At the harmonic transition-state theory on RPBE//rev-vdW-DF2 level, the reaction Ru(tmm)* → Ru(CH2C(CH)CH2)* + H* on Ru(0001) precovered with 11.8 O per nm² (1.02 nm² cell, tmm: trimethylenemethane) (remark: the layer rearranges into a higher form than its reference, and a lower one may exist) shows a log10(k_f/s⁻¹) at 200 °C of -7.0, a log10(k_f/s⁻¹) at 300 °C of -3.6, a log10(k_f/s⁻¹) at 400 °C of -1.2 and a log10 of the reverse rate constant in s⁻¹ at 300 °C, per site at unit coverages of 8.4.
At the transition-state theory on r²SCAN+rVV10 level, the reaction N-H* + Ru(EtCp)2 → N-Ru(EtCp)* + EtCpH (Ru(EtCp)2 = bis(ethylcyclopentadienyl)ruthenium) at a full inhibitor layer of butyltrihydroxysilane (bound by Si(nBu)(OH)3 + NH2* → SiC4H11O3* + NH3; 3.4 per nm²) on amorphous Si3N4 with 4.3 NH2 and 4.3 NH per nm² (1.16 nm² cell, gas at 10 Pa) (remark: not checked against measurements; from a constrained structure, not a true saddle; its edge-sharing tetrahedra may be unusually reactive; one patch of a glass that a learned potential made; the slab has a lower form; with estimated vibrations) shows a log₁₀ of the Arrhenius prefactor for the surface reaction starting from the adsorbed state, in s⁻¹, at 250 °C of 12.9 and a log10 k_fwd (k_fwd in s⁻¹, adsorbed reactant) at 250 °C of -47.4.